Calculated properties

Mn2Sb3O10 (C2/m) by r2SCAN+rVV10 → total magnetic moment per atom 0.00 μB per atom
cerium oxide fluoride (P4/nmm) by HSE06 hybrid DFT → calculated electronic band gap 3.78 eV
Be2B2O5 (C2/c) by r2SCAN meta-GGA → volume per atom 9.4 A^3/atom
C5N4Cl8 (P-4) by r2SCAN+rVV10 → density ρ 1.77 g/cc, signed distance to the hull of all other phases (positive above) 342 meV atom⁻¹, E_coh per atom 3.87 eV per atom
Fr2IBr5 (R-3m) by r2SCAN+rVV10 → volume per atom 38.4 A^3/atom
AgYTe2 (R-3m) by r2SCAN meta-GGA → bulk modulus K 50 GPa
Mg2Sc6H11 (R3m), spin-paired calculation by r2SCAN meta-GGA → density ρ 2.61 g/cc, E_coh per atom 3.43 eV per atom, density of states at the Fermi energy 0.28 per eV per atom
Gd2ReO5 (P4/n) by r2SCAN meta-GGA → total magnetic moment per atom 0.00 μB per atom